First-principles data

With B3LYP-D4/C-PCM, we obtain for the TS2 structure for aqueous-phase Si–O scission of Si(OSiH3)2(OH)-OH (a molecular model of SiO2) by the H2PO4⁻ anion (3 further explicit waters, etchant at 1 mol/L, associative path; at this point: H transfer) a Si–O distance to the leaving group of 1.835 angstrom and a magnitude of the unstable-mode frequency of 680 cm⁻¹.